DFT results

Task: estimate the LAK result for ordered Ta1.75Nb1.25Cr in P-43m (remark: doubtful: it includes the strain energy of another functional's geometry).
Answer: mixing enthalpy with respect to Fm-3m Nb3Cr and Fm-3m Ta3Cr -21.60 meV atom⁻¹